Crystal, Space group, System, Theory, E_form [eV]
Ag3Bi4O12, Im-3, "neutral O vacancy, O-rich", DFT-r2SCAN, 0.58